First-principles data

- Ge2Ga2O5 (space group P-3m1, No. 164): MACE-MPA-0 (machine-learned potential) (remark: doubtful: it includes the strain energy of another functional's geometry) ΔE_f -1.3 eV per atom
- L12 Au3Ag: PET-OMAD-S (machine-learned potential) ΔE_f 0.0 eV per atom
- GeSi4C5 (space group P3m1): PET-MAD-S 1.6 (machine-learned potential) ΔE_f -0.2 eV per atom
- Sr4PdO6 (space group R-3c): DFT (PBEsol) (remark: doubtful: it includes the strain energy of another functional's geometry) ΔE_f -2.3 eV per atom
- Ga8P3As5 (space group P2): MACE-MPA-0+D3(BJ) (machine-learned potential) ΔE_f -0.4 eV per atom
- HfMoN2 (space group P4/mmm, No. 123): PET-OMat-S (machine-learned potential) ΔE_f -1.0 eV per atom
- WS3 (space group Pm-3m, No. 221): TPSS ΔE_f 0.1 eV per atom
- Nb6BiSb (space group Pm-3, No. 200): MS2 (remark: doubtful: it includes the strain energy of another functional's geometry) ΔE_f -0.2 eV per atom
- SrZrNi4Si4 (space group P4mm, No. 99): DFT (r2SCAN) (remark: doubtful: it includes the strain energy of another functional's geometry) ΔE_f -0.7 eV per atom
- MgZn5Se6 (space group Pmm2): PET-OMAD-S (machine-learned potential) ΔE_f -0.8 eV per atom
- HgMg2S3 (space group P6_3mc, No. 186): RPBE ΔE_f -1.1 eV per atom
- GeSiCSn (space group R3m, No. 160): DFT (PBEsol) ΔE_f 0.4 eV per atom